{"compound": "(Bi, Sc) co-substituted perovskite SrTiO3 (4 Bi on Sr sites and 4 Sc on Ti sites per 8 formula units)", "system": "one quasi-random cell, stress-free, space group Cc", "method": "PBEsol", "remark": "not checked against measurements", "lowest zone-center optical phonon (40-atom cell, no LO-TO splitting) [cm-1]": 50, "highest zone-center optical phonon (40-atom cell, no LO-TO splitting) [cm-1]": 780}
{"compound": "a-InGaO (In:Ga = 1:1)", "system": "Ga atom (bonded to 5 O; 3.94 Å from the defect) at an O vacancy with one H 3.2 Å away (charge -1; as H on metal; the missing O was bonded to 1 In and 2 Ga; the metals nearest to the vacant site are In at 1.7 Å, Ga at 1.7 Å, Ga at 2.2 Å, Ga at 2.6 Å and Ga at 3.5 Å)", "method": "LAK on r2SCAN geometries", "remark": "such values missed their lab check; a learned potential made the glass; metals trap two of the electrons, and in HSE06 such forms are almost never as stable as charge +1; includes a lasting rearrangement of the glass", "quadrupole coupling C_Q of ⁷¹Ga [MHz]": 6.0}
{"compound": "GaN", "system": "pair made of Ca incorporated on the Ga sublattice and Mg incorporated on the Ga sublattice, charge 0, spin 1, about C1 symmetry, nucleus: Ca with 4 N at 2.19 to 2.27 Å, part of the defect, 2.23 Å from the atom with the most spin", "method": "HSE06", "remark": "the isotropic part lacks core polarization", "isotropic ⁴³Ca hyperfine coupling a [MHz]": -21.9, "axial ⁴³Ca hyperfine coupling b (A∥ = a + 2b) [MHz]": -3.17}
{"compound": "pristine (001) facet of C54-type TiSi2", "system": "C atom (bonded to 3 H and C; one of 8 alike) of intact adsorbed Ta(NtBu)(NEt2)3, coverage 0.64 per nm²", "method": "RPBE ΔSCF on r2SCAN+rVV10 geometries", "remark": "not checked against measurements; the thin slab distorts; the surface is metastable, as it has a lower form; partly dissociated, with a bond stretched by over 18%; at best metastable, as a reacted form is lower; a bond of the surface opens; the hole is probably overscreened in this small cell; a charge-transfer final state, so the main line may lie higher", "core-level C 1s binding-energy shift (relative to C bonded to 3 H and C in gaseous Ta(NtBu)(NEt2)3, a mean over 8 such atoms, after adding the adsorbate-free surface's work function) [eV]": -0.64}
{"compound": "amorphous HfO2 with 6.7 OH per nm²", "system": "Ru atom (in a molecule with no bond to the surface; bonded to 10 C) of intact adsorbed Ru(EtCp)2, coverage 0.84 per nm²", "method": "PBEsol ΔSCF on r2SCAN+rVV10 geometries", "remark": "not checked against measurements; one small patch, and a learned potential made the glass; less sure for a transition metal in a compound", "core-level Ru 3d5/2 binding-energy shift (relative to Ru bonded to 10 C in gaseous Ru(EtCp)2) [eV]": -0.65}
{"compound": "beta-Ga2O3", "system": "pair made of C incorporated on the O sublattice and an O monovacancy, on the O site with 3 Ga neighbours at a mean 1.91 Å and the O site with 4 Ga neighbours at a mean 2.01 Å, net spin 1 μB at charge +1 and 0 μB at charge 0, in a metastable form at charge +1", "method": "DD-r2SCAN + one-dimensional multiphonon theory with HSE06 coupling", "remark": "one charge is never the lowest (negative U); the host also self-traps holes; from an extrapolated curve; such values missed their lab check badly, and real capture can be far faster", "direct multiphonon capture cross-section at 300 K (hole capture at charge 0) [cm²]": 1.8e-23}
{"compound": "polar orthorhombic (Pca21) HfO2 with Y on 6.25% of the cation sites and compensating vacancies on 1.56% of the O sites", "system": "(111) film at 0% biaxial strain, one quasi-random Hf30Y2O63 cell, uniform polarization reversal through the tetragonal structure", "method": "HSE06 on r2SCAN+rVV10 geometries", "remark": "not checked against measurements", "switching barrier [meV per formula unit]": 64.9}
{"compound": "2H-MoS2:F (P63/mmc, [F] = 3.7×10²⁰ cm⁻³, 1% of S sites)", "system": "bulk layered crystal, periodic array of neutral dopants, at the undoped r2SCAN+rVV10 lattice, a competing form, site symmetry 3m", "method": "r2SCAN+rVV10", "remark": "not checked against measurements", "energy relative to the preferred form with site symmetry m [eV]": 0.22, "mean nearest-neighbor distance of F [Å]": 2.266, "displacement of F from the lattice site [Å]": 0.23, "magnetic moment per dopant [μB]": 1}
{"compound": "Si", "system": "substitutional Bi atom, charge 0, spin 1/2, about Td symmetry, nucleus: Si with 4 Si at 2.36 Å, 6.8 Å from the atom with the most spin, mean of 4 alike", "method": "PBEsol on HSE06 geometries", "remark": "the cell is far too small for this state", "net spin on the atom (in its Voronoi cell) [electrons]": 0.002}
{"compound": "cubic InP", "space_group": "F-43m", "system": "Sn_In substitutional defect at a 90° Shockley partial with In core, Burgers vector 1/6⟨112⟩, line along ⟨110⟩, glide plane (111), core structure: glide set, with the double-period reconstruction, one defect per 16.7 Å of line", "method": "HSE06 on r2SCAN geometries", "remark": "the same calculation in r2SCAN missed its lab check in Si; includes the potential of a charged line, which depends on the cell", "binding energy to the dislocation (positive if they attract, charge +1) [eV]": 0.84}
{"compound": "zinc-blende GaP", "space_group": "F-43m", "system": "Si on Ga's site next to Te on P's site, in its lowest form at each charge", "method": "DD-r2SCAN", "remark": "not checked against measurements", "relaxation volume (charge 0) [Å³]": 12.7, "slope of the formation energy with tensile biaxial strain in the (001) plane (charge 0) [meV/%]": -83, "slope of the formation energy with tensile strain under uniaxial stress along [110] (charge 0, minimum over orientations) [meV/%]": -55, "slope of the formation energy with tensile strain under uniaxial stress along [110] (charge 0, maximum over orientations) [meV/%]": -26}
{"compound": "elementary reaction HMe-amd* → Me-amd* + H* at the Co/Si-terminated (110) face of CoSi2", "system": "HMe-amd: N,N'-dimethylacetamidine, Me-amd: N,N'-dimethylacetamidinate", "method": "r2SCAN+rVV10//rev-vdW-DF2", "remark": "not checked against measurements", "reaction energy (each species adsorbed separately) [eV]": -0.35}
{"compound": "4H-SiC", "system": "pair made of B incorporated on the C sublattice and P incorporated on the Si sublattice, 4H polytype, charge +1, spin 1/2, on the quasi-cubic site of C and the quasi-cubic site of Si, about C1 symmetry, nucleus: Si with 4 C at 1.88 to 1.91 Å, 4.78 Å from the atom with the most spin, mean of 2 alike", "method": "r2SCAN on HSE06 geometries", "remark": "rough, as it's sensitive to the k-mesh; the isotropic part lacks core polarization", "isotropic ²⁹Si hyperfine coupling a [MHz]": 7.58, "axial ²⁹Si hyperfine coupling b (A∥ = a + 2b) [MHz]": -3.02}
{"compound": "gaseous GeCl3(NEtMe)", "system": "name: trichloro(ethylmethylamino)germane", "method": "binary-encounter-Bethe (BEB) theory on G0W0 levels//ωB97X-D3(BJ)", "remark": "not checked against measurements", "electron-impact ionization rate coefficient (Maxwellian electrons, kT = 2 eV) [m³/s]": 4.3e-16, "electron-impact ionization rate coefficient (Maxwellian electrons, kT = 3 eV) [m³/s]": 4.1e-15, "electron-impact ionization rate coefficient (Maxwellian electrons, kT = 5 eV) [m³/s]": 2.9e-14, "electron-impact ionization rate coefficient (Maxwellian electrons, kT = 10 eV) [m³/s]": 1.6e-13}
{"compound": "cubic Y2O3", "system": "Zn incorporated on the Y sublattice, on the Y site with 6 O neighbours at a mean 2.28 Å, net spin 3 μB at charge +2 and 2 μB at charge +1, in a metastable form at charge +1", "method": "HSE06", "remark": "the same atoms are lower as another defect; the spin is unsure", "mass-weighted displacement ΔQ between the charge states (+2/+1) [amu^½ Å]": 4.19, "largest displacement of an atom between the charge states (+2/+1) [Å]": 0.37}
{"compound": "reaction SiH2I2* → SiHI2* + H* on Si-terminated tetragonal MoSi2(112) precovered with 3.6 (Cp) per nm²", "system": "1.65 nm² cell", "method": "harmonic transition-state theory on rev-vdW-DF2", "remark": "this method missed its lab check on clean surfaces' barriers; the layer rearranges into a higher form than its reference, and a lower one may exist; the search may have missed a lower arrangement of the layer; the barrier may be too low, as DFT didn't follow the whole path", "log10 of the forward rate constant in s⁻¹ (200 °C)": -0.7, "log10 of the forward rate constant in s⁻¹ (300 °C)": 1.6, "log10 of the forward rate constant in s⁻¹ (400 °C)": 3.2, "log10 of the backward rate constant in s⁻¹ (300 °C, per site at unit coverages)": 3.1, "log10 of the reaction probability per collision from the gas (300 °C, if the layer doesn't block it)": -11.9}
{"compound": "Si–O bond scission in Si(OH)3-OSiH3, a molecular model of SiO2, via acidic hydrolysis with H3O⁺ in water", "system": "6 further explicit waters, etchant at 1 mol/L, associative path", "method": "ωB97M-V/C-PCM//B3LYP-D4", "remark": "this method missed its lab check; probably too high, as the hydronium must stay beside the bond", "Gibbs energy barrier at 25 °C (largest rise from the reactants or any minimum reached first) [kJ/mol]": 75.9, "log10 of the Eyring rate per bond in s⁻¹ (25 °C, 1 mol/L of etchant)": -0.5}
{"compound": "ZnO", "system": "pair made of Ag incorporated on the Zn sublattice and F incorporated on the O sublattice, in its lowest form at each charge", "method": "HSE06", "remark": "not checked against measurements", "transition level above the valence band top at a hydrostatic volume change of -1.5% (+1/0) [eV]": 0.751, "transition level above the valence band top at a hydrostatic volume change of +1.5% (+1/0) [eV]": 0.757, "transition level above the valence band top at -2% biaxial strain in the (001) plane (+1/0) [eV]": 0.572, "transition level above the valence band top at +2% biaxial strain in the (001) plane (+1/0) [eV]": 0.904, "transition level above the valence band top at -1% strain under uniaxial stress along [100] in the most favourable orientation (+1/0) [eV]": 0.725, "transition level above the valence band top at +1% strain under uniaxial stress along [100] in the most favourable orientation (+1/0) [eV]": 0.784}
{"compound": "Bi_2 on single-layer MoTe2", "system": "lowest form found, unreacted with the surface", "method": "rev-vdW-DF2", "remark": "the same calculation in r2SCAN+rVV10 missed its lab check", "binding energy per atom against isolated adatoms (positive if bound) [eV]": 1.23, "energy to detach one atom as an isolated adatom [eV]": 2.47, "binding energy per atom against free atoms (positive if bound) [eV]": 1.70}
{"compound": "MgSiO3 in non-crystalline form", "system": "reaction Si-O + HCl → Si-Cl + H-O of one molecule with one Si-O bond, at one 1.55 Å bond picked for a low transition state, with the attacked Si bonded to 4 O, and the leaving O to 1 Si and 1 Mg at an angle of 151° to the bond, before the molecule comes", "method": "r2SCAN+rVV10", "remark": "a learned potential made the glass", "Bader charge of the attacked Si [e]": 3.22, "Bader charge of the leaving O [e]": -1.61}
{"compound": "a free-standing (100) film of 6 cation layers cut from non-polar orthorhombic (Pbcn) Hf0.5Zr0.5O2", "system": "indexed on a 4.9 × 5.7 × 5.2 Å cell, Hf and Zr in alternate planes, with 1 HF taken up on each face per 30 Å² cell", "method": "PBEsol on r2SCAN+rVV10 geometries", "remark": "not checked against measurements; the bare film is only metastable", "energy change from the bare film (per HF taken up, negative if favorable) [eV]": -2.388}
{"compound": "orthorhombic ZrSi2", "space_group": "Cmcm", "system": "diffusion of interstitial P, at rest P takes a site of Si and pushes that atom out", "method": "r²SCAN", "remark": "not checked against measurements; a lower path may have been missed", "migration barrier for diffusion along [100] (without zero-point energy) [eV]": 1.07, "migration barrier for diffusion along [100] (with zero-point energy) [eV]": 1.06}
{"compound": "the reactant complex of the gas-phase ligand exchange Ni(Me-amd)2 + BH3 → NiH(Me-amd) + BH2N(C(CH3)(NCH3))(CH3)", "system": "singlet; Me-amd: N,N'-dimethylacetamidinate", "method": "r2SCAN-D4//ωB97X-D3(BJ)", "remark": "not checked against measurements; spin-contaminated", "enthalpy at 298 K relative to the separated reactants [kJ/mol]": -141.7}
{"compound": "the gas-phase insertion SiHCl3 + SiHCl → SiHCl2SiHCl2", "method": "transition-state theory with Eckart tunneling on ωB97M-V//ωB97X-D3(BJ)", "remark": "this method missed its lab check on rates; may be far slower at low pressure", "log10 of the reaction probability per collision (100 °C, high-pressure limit)": -6.9, "log10 of the reaction probability per collision (200 °C, high-pressure limit)": -6.6, "log10 of the reaction probability per collision (300 °C, high-pressure limit)": -6.3, "log10 of the reaction probability per collision (400 °C, high-pressure limit)": -6.1}
{"compound": "amorphous Ga-Zn oxide (Ga:Zn = 1:1)", "system": "Ga atom (bonded to 4 O; 3.28 Å from the defect) at interstitial H (charge -1; as H on metal; nearest metals Zn at 1.6 Å, Zn at 1.8 Å, Ga at 2.9 Å, Zn at 3.2 Å and Zn at 3.3 Å)", "method": "r²SCAN", "remark": "such values missed their lab check; a learned potential made the glass; usually not the lowest form at this charge; the sign means little, as η is near 1", "quadrupole coupling C_Q of ⁷¹Ga [MHz]": 14.0, "field-gradient asymmetry η": 0.98}
{"compound": "In/P co-substituted rutile TiO2 (1 In and 1 P per 16 f.u., each replacing one Ti)", "system": "lowest arrangement found, stress-free, space group Cm, the ideal rutile cell's axes a ≤ b, single domain at 0 K and fixed strain", "method": "LDA", "remark": "the same calculation in r2SCAN+rVV10 missed its lab check; the cell is polar, so this may be a frozen ferroelectric's response; undoped rutile TiO2 comes out much too soft", "permittivity between fields of ±1 MV/cm (along c)": 135, "polarization induced by 1 MV/cm (along c, in the stiffer sense) [μC/cm²]": 11.29, "energy density stored at 1 MV/cm (along c, in the stiffer sense) [J/cm³]": 5.48, "polarization induced by 1 MV/cm (along c, in the softer sense) [μC/cm²]": 12.48, "energy density stored at 1 MV/cm (along c, in the softer sense) [J/cm³]": 6.25}
{"compound": "intermediate in the gas-phase ligand metathesis MoOCl3 + Al(C2H5)3 → MoO(C2H5)Cl2 + Al(C2H5)2Cl", "system": "doublet, with both the old and the new bonds, off the path", "method": "ωB97M-V//ωB97X-D3(BJ)", "remark": "not checked against measurements", "enthalpy at 298 K relative to the separated reactants [kJ/mol]": -114.6}
{"compound": "AlAs", "system": "B incorporated on the As sublattice, neutral, 2 unpaired electrons, 1e20 defects/cm³", "method": "r2SCAN + T-matrix and Boltzmann transport", "remark": "this method missed its lab check; leaves out scattering by the defect's spin or reorientation; rough, as its electronic state depends on the k-points; sensitive to a small gap between the defect's levels", "mean phonon-defect scattering rate (0.5 THz) [ns⁻¹]": 3.7, "mean phonon-defect scattering rate (1 THz) [ns⁻¹]": 740, "mean phonon-defect scattering rate (1.5 THz) [ns⁻¹]": 140, "mean phonon-defect scattering rate (2 THz) [ns⁻¹]": 72, "mean phonon-defect scattering rate (3 THz) [ns⁻¹]": 79, "mean phonon-defect scattering rate (4 THz) [ns⁻¹]": 130}
{"compound": "gaseous Zn(allyl)", "system": "name: (allyl)zinc", "method": "binary-encounter-Bethe (BEB) theory on G0W0 levels//ωB97X-D3(BJ)", "remark": "not checked against measurements", "total electron-impact ionization cross section at 8 eV [Å²]": 0.151, "total electron-impact ionization cross section at 10 eV [Å²]": 0.708, "total electron-impact ionization cross section at 12 eV [Å²]": 1.41, "total electron-impact ionization cross section at 15 eV [Å²]": 2.81, "total electron-impact ionization cross section at 20 eV [Å²]": 5.22, "total electron-impact ionization cross section at 30 eV [Å²]": 8.61}
{"compound": "half-monolayer (2×1) phase of O in triply coordinated sites on Mo(110)", "system": "surface Mo atom (bonded to O and 10 Mo, and to O of the adsorbate; 1.1 Å below the adsorbate-free surface's top heavy atom; one of 3 alike) beside reacted Ti(OiPr)4 (split into C9H21O3Ti (on Mo and O) and C3H7O (on Mo)), coverage 0.55 per nm²", "method": "PBEsol ΔSCF on r2SCAN+rVV10 geometries", "remark": "its lab check passed, but had no case like this; other products may be lower", "core-level Mo 3d5/2 binding energy (from the Fermi level, calibrated to one measured line) [eV]": 228.16, "core-level Mo 3d5/2 binding-energy shift (relative to the substrate's own line) [eV]": 0.27}
{"compound": "free-standing brookite TiO2(010) slab with 6 cation layers", "system": "indexed on a 9.2 × 5.4 × 5.1 Å cell, with 5 H2O taken up on each face per 47 Å² cell", "method": "r2SCAN on r2SCAN+rVV10 geometries", "remark": "the same calculation in r2SCAN+rVV10 missed its lab check", "surface energy (mean of both faces, relative to the crystal and free H2O at 0 K) [J/m2]": -0.57, "energy change from the bare film (per H2O taken up, negative if favorable) [eV]": -0.959}
{"compound": "metathesis reaction WO2Cl2 + AlH(CH3)2 → WH(O)2Cl + Al(CH3)2Cl in the gas phase", "method": "ωB97M-V//ωB97X-D3(BJ)", "remark": "not checked against measurements", "reaction enthalpy at 298 K [kJ/mol]": -50.0, "Gibbs energy of reaction at 100 °C and 1 bar [kJ/mol]": -53.5, "Gibbs energy of reaction at 200 °C and 1 bar [kJ/mol]": -54.3, "Gibbs energy of reaction at 300 °C and 1 bar [kJ/mol]": -55.2, "Gibbs energy of reaction at 400 °C and 1 bar [kJ/mol]": -56.0}